Simulation summary

Crystal  Symmetry  System  Theory  Remark  Result
underdense amorphous InGaZnO4 of density 5.53 g/cm³  -  O atom (neighbours Ga at 1.85 Å (which has 4 O), Ga at 1.89 Å (4 O), Zn at 2.03 Å (4 O); 2.53 Å from the defect) at an O vacancy (charge +2; the missing O was bonded to 1 In, 1 Ga and 1 Zn; nearest metals Zn at 2.4 Å, In at 2.5 Å, Ga at 2.7 Å, Zn at 3.0 Å and In at 3.2 Å)  r2SCAN ΔSCF  not checked against measurements; a learned potential made the glass; without the cell's charged background, about 0.2 eV higher per unit of positive charge  core-level O 1s binding-energy shift (relative to its element's mean in the defect-free film) 1.33 eV
hexafluorobutadiene adsorbed on AlN(0001), with NH2 on three in four of the top Al atoms and NH3 on the rest  -  coverage 1.00 per nm², intact  RPBE-D3//r2SCAN+rVV10  not checked against measurements; the slab has an unscreened polarization field; at best metastable, as a reacted form is lower in r2SCAN+rVV10  adsorption energy (negative if bound) -0.34 eV
reaction MoCp2* + O* → Mo(cyclo[CCHCHCHCH])(Cp)* + OH* on Mo(110)  -  -  optB88-vdW//rev-vdW-DF2  this method puts whole depositions too far uphill  reaction energy (each species adsorbed separately) 0.47 eV
NiAl(110)/O-terminated α-quartz SiO2(0001) coincidence interface with Cl substituted on Al sites  -  substitution at the most open Al site, coverage one solute per 1.74 nm², 15 and 8 surface cells matched, relative rotation 30°, SiO2 strained 2.9% and 0.8%  DFT (r2SCAN)  not checked against measurements; an idealized interface, with no sites tried inside the SiO2; the partner has distorted; a lower, rearranged form isn't counted; the solute relaxes over 1 Å off that site  segregation energy from a substitutional site in bulk NiAl (negative if bound) -3.93 eV
ZrRhSn  P-62c  after r2SCAN structural relaxation  LAK + Boltzmann transport with a constant mean free path  not checked against measurements  transverse orbital magnetoresistance Δρ/ρ (averaged over three axes, with field times mean free path at 100 T nm) 1.1 %; transverse orbital magnetoresistance Δρ/ρ (averaged over three axes, with field times mean free path at 1000 T nm) 47 %; longitudinal orbital magnetoresistance Δρ/ρ (averaged over three axes, with field times mean free path at 100 T nm) 0.65 %; longitudinal orbital magnetoresistance Δρ/ρ (averaged over three axes, with field times mean free path at 1000 T nm) 29 %
a-HfO2 with a surface OH coverage of 6.7 per nm²  -  reaction MoCl5 → MoCl4* + Cl* at a full inhibitor layer of acetic acid (bound by AcOH + OH* → C2H3O2* + H2O; 6.7 per nm²), surface cell area 1.19 nm², p = 10 Pa  transition-state theory on rev-vdW-DF2//r2SCAN+rVV10  not checked against measurements; from a constrained structure, not a true saddle; one patch of a glass that a learned potential made; with estimated vibrations  Arrhenius activation energy of the reaction from the adsorbed state (400 °C) 5.05 eV; log10 of the rate constant of the reaction from the adsorbed state in s⁻¹ (400 °C) -24.6; log10 of the reaction probability per collision (400 °C) -35.3
mono-H-terminated Si(111), one H per top-layer Si  -  etch step (*Si)SiH2Cl + HF(g) → *SiH + SiH2ClF(g) (HF breaking the last Si-Si back bond), surface unit cell of 1.15 nm²  r2SCAN+rVV10  -  length of the new Si-H bond in the product 1.50 Å
monoclinic ZrO2(-111), hydroxylated (4.5 bridging OH per nm²)  -  reaction HfCl4 → HfCl3* + Cl*, 1.33 nm² surface unit cell  r2SCAN+rVV10  not checked against measurements; the product is barely a minimum  reaction energy (from the separated reactants to the adsorbed products) -2.12 eV
quartz (silica)  P3_221  (B_Si + C_Si) complex, q = 0, S = 1/2, approximately C1 symmetry  r2SCAN on HSE06 geometries  -  net spin on all the B atoms 0.00 electrons; net spin on all the C atoms 0.00 electrons; net spin on all the O atoms 1.00 electrons; net spin on all the Si atoms 0.00 electrons
Al SIA migration along the Σ5(310)[001] STGB in RuAl (CsCl prototype)  -  -  DFT (r2SCAN)  not checked against measurements; the defect's lowest form includes an antisite, and might come apart  segregation energy from the same defect in bulk RuAl (negative if bound) -3.81 eV
amorphous Si3N4 with 4.3 NH2 and 4.3 NH per 100 Å² of surface  -  reaction N-H* + Si(nPr)(OMe)3 → N-Si(nPr)(OMe)2* + MeOH (Si(nPr)(OMe)3 = trimethoxy(propyl)silane), surface cell area 1.16 nm², p = 10 Pa  transition-state theory on HSE06-D3(BJ)//r2SCAN+rVV10  not checked against measurements; its edge-sharing tetrahedra may be unusually reactive; one patch of a glass that a learned potential made; the slab has a lower form  Arrhenius activation energy of desorption of the gaseous product (250 °C) 0.39 eV; log10 of the rate constant of desorption of the gaseous product in s⁻¹ (250 °C) 11.7
bare (0001) face of ruthenium  -  reaction HfCp(NMe2)3 → C11H22HfN3* + H* (by C-H scission; HfCp(NMe2)3 = (cyclopentadienyl)tris(dimethylamido)hafnium) at a full inhibitor layer of trichloro(propyl)silane (bound by Si(nPr)Cl3 → SiC3H7Cl* + 2 Cl*; 1.3 per nm²), less one molecule per cell,, 1.57 nm² surface unit cell  r2SCAN+rVV10  the inhibitors move aside, over an unknown barrier  reacting C-H distance at the transition state 1.52 Å; reacting H-Ru distance at the transition state 1.65 Å; reacting C-Ru distance at the transition state 2.28 Å
H interstitial near the interfaces of a HfO2/SiO2/Si(110) gate stack  -  2.7 Å into the amorphous SiO2 from interface 4, the lower (110) face of Si against SiO2, bonded to 1 O at charge +1, bonded to 1 H at charge -1  hybrid DFT (HSE06)  one site in one model; the defect moves or rebonds away from this site; this method missed its lab check  isotropic Si-29 hyperfine coupling of the atom with the most spin (charge state 0) -240.6 MHz
a-Al2O3  -  one Kr atom, lowest-energy interstitial site of one cell, centre 2.25 Å from the nearest pristine host atom, shortest contact with the host Kr···O 2.58 Å  r2SCAN on r2SCAN+rVV10 geometries  not checked against measurements; a learned potential made the glass  solution energy (from the free gas, negative if bound) 2.05 eV
gaseous TaMe  -  name: methyltantalum  ωB97M-V//ωB97X-D3(BJ)  -  Ta 6s share of the orbital emptied by vertical ionization 77 %; Ta 5d share of the orbital emptied by vertical ionization 18 %; root-mean-square radius of the orbital emptied by vertical ionization 1.9 Å
bond-breaking step that turns adsorbed CH3CH(CH3)NCHCHNH into adsorbed CH3CH(CH3)NCHCHN plus hydrogen adatom on Ni/Si-terminated NiSi(111)  -  -  harmonic transition-state theory on optB88-vdW//rev-vdW-DF2  the same calculation in rev-vdW-DF2 missed its lab check on barriers; the surface itself rearranges  log10 of the forward rate constant in s⁻¹ (200 °C) 2.7; log10 of the forward rate constant in s⁻¹ (300 °C) 4.7; log10 of the forward rate constant in s⁻¹ (400 °C) 6.2
gas-phase dissociation GeH3(iBu)⁺ → GeH2(iBu) + H⁺  -  -  ωB97M-V//ωB97X-D3(BJ)  not checked against measurements  dissociation energy at 0 K 7.78 eV
breaking of the silicon-silicon bond in Si(SiH3)2(OH)-SiH3 (a molecular model of silicon) by the H2F3⁻ ion in water  -  3 additional explicit water molecules, 1 M etchant, associative mechanism  LC-ωPBE-D3(BJ)/SMD//B3LYP-D4  this method missed its lab check; in ωB97M-V/SMD it lies below a neighboring minimum, so is no barrier from that side  Gibbs energy of the third transition state relative to the separated reactants (Si-F forms and 5 H transfers, 25 °C) 87.0 kJ/mol
amorphous phase of In-Ga-Zn-O with 2:1:3 cation stoichiometry  -  O atom (bonded to 2 In and 2 Zn; 3.65 Å from the defect) at an O vacancy (charge +2; the missing O was bonded to 1 In, 1 Ga and 2 Zn; nearest metals Zn at 2.1 Å, Zn at 2.1 Å, In at 2.4 Å, Ga at 2.6 Å and In at 3.0 Å)  LAK on r2SCAN geometries  such values missed their lab check; a learned potential made the glass  quadrupole coupling C_Q of ¹⁷O -3.15 MHz
a-In-Ga-O (cation ratio In:Ga = 3:1)  -  O atom (bonded to 3 In; 2.90 Å from the defect) at an O vacancy holding two H (charge +2; as one H on metal and a hydroxyl; the missing O was bonded to 1 In and 2 Ga; nearest metals In at 1.8 Å, Ga at 1.8 Å, Ga at 2.7 Å, Ga at 2.9 Å and Ga at 3.5 Å)  LAK on r2SCAN geometries  such values missed their lab check; a learned potential made the glass  quadrupole coupling C_Q of ¹⁷O -2.57 MHz
MoCl3⁻ + Cl dissociation channel of electron attachment to an isolated MoCl4 molecule  -  -  CCSD(T)//ωB97X-D3(BJ)  not checked against measurements  thermochemical threshold energy at 0 K 0.85 eV
a-In-Zn-O (cation ratio In:Zn = 2:1)  -  O atom (bonded to 3 In and 1 Zn; 2.75 Å from the defect) at an O vacancy holding one H (charge -1; as H on metal; the missing O was bonded to 3 In and 1 Zn; nearest metals Zn at 1.8 Å, In at 1.8 Å, In at 2.2 Å, Zn at 2.9 Å and In at 3.2 Å)  DFT (r2SCAN)  not checked against measurements; a learned potential made the glass; it may ionize in a larger cell; metals trap two of the electrons, and in HSE06 such forms are almost never as stable as charge +1; without the cell's charged background, about 0.2 eV higher per unit of positive charge; with the core hole its sign may differ  initial-state O 1s binding-energy shift (relative to its element's mean in the defect-free film) 0.00 eV; initial-state O 1s binding-energy shift (relative to the same atom without the defect) 0.06 eV
platinum  Fm-3m  brittle cleavage along a (111) sheet of Si solutes occupying Pt lattice sites, Γ_Si = 3.72 nm⁻² (1 per 4 primitive 2D cells), cell charge q = 0, cleaved between atomic planes spaced by 2.27 Å  RPBE on rescaled r2SCAN geometries  not checked against measurements  change in the rigid work of separation per Si atom (from the pure crystal's) 0.31 eV; peak traction (in rigid separation, estimated at r2SCAN's peak opening) 24.6 GPa; relative change in the peak traction (from the pure crystal's, estimated at r2SCAN's peak opening) 4.7 %
2-atom Ta cluster on the Cu(111) surface  -  putative global minimum, unreacted with the surface  DFT (PBEsol)  the same calculation in r2SCAN+rVV10 missed its lab check  binding energy per atom against isolated adatoms (positive if bound) 1.31 eV; energy to detach one atom as an isolated adatom 2.63 eV; energy per atom relative to the bulk metal 3.04 eV; binding energy per atom against free atoms (positive if bound) 5.90 eV